Computed values

1. PbSnO2Te in I4mm: PBE+D3(BJ) ΔHf -0.9 eV per atom
2. Ru4GeSi3 in R3: PBEsol ΔHf -0.6 eV per atom
3. SrZrO3 in P4mm: MACE-MPA-0 (machine-learned potential) ΔHf -3.4 eV per atom; vs experiment: SrZrO3 (Pnma): formation enthalpy -3.6634 eV/atom (298 K)
4. Ge9Si3Sn4 in P3m1, No. 156: PET-OMAD-S (machine-learned potential) ΔHf 0.1 eV per atom
5. F3N3Sc4 in C2, No. 5: PBEsol ΔHf -2.5 eV per atom
6. Co2Fe3Pt in Imma, No. 74: PBE ΔHf -0.1 eV per atom
7. CGe2Pb2Sn in I-4m2, No. 119: PET-OMAD-S (machine-learned potential) ΔHf 0.7 eV per atom
8. CaCdGeP2 in P63mc, No. 186: PBE ΔHf -0.5 eV per atom
9. C3TaTiW in Imm2, No. 44: LDA (remark: doubtful: it includes the strain energy of another functional's geometry) ΔHf -0.6 eV per atom
10. rocksalt tantalum carbide in Fm-3m, No. 225: revPBE ΔHf -0.7 eV per atom; vs experiment: formation enthalpy -144.1 kJ/mol (298 K)
11. BiBr4Tl in Cmmm, No. 65: PET-OMAD-S (machine-learned potential) ΔHf -0.8 eV per atom
12. AuCuInLi in F-43m, No. 216: PET-OMat-S (machine-learned potential) ΔHf -0.3 eV per atom
13. NRhRu3 in Pm-3m, No. 221: PET-OMat-S (machine-learned potential) ΔHf 0.2 eV per atom
14. ZnN2H4Se in P21: PET-OMAD-S (machine-learned potential) ΔHf -0.3 eV per atom
15. WHfTe4, sheet: LDA (remark: doubtful: it includes the strain energy of another functional's geometry) ΔHf -0.2 eV per atom
16. C3Ge2Pb4Sn in P3m1, No. 156: PBEsol ΔHf 1.0 eV per atom